[PET-OMat-S (machine-learned potential)] Ga3Al3AsP5 (space group P1): arithmetic mean of the Voigt and Reuss shear moduli = 46.87 GPa, E_VRH = 116.6 GPa, Hill-averaged Poisson ratio = 0.243, empirically predicted hardness HV = 7.078 GPa, longitudinal wave velocity of the polycrystalline aggregate = 6.397 km/s, transverse wave speed cT in a polycrystalline solid = 3.726 km/s